Calculated properties

We ran PET-OMat-S (machine-learned potential) on a sheet of VNi2Te3 [P21/m] (1 layer) (remark: doubtful: it includes the strain energy of another functional's geometry) and found that its formation energy from the elements is -0.30 eV atom⁻¹. When ordered AgInTe1.5Se0.5 [Pc] is calculated with PBEsol, the formation energy from the elements is -0.25 eV atom⁻¹.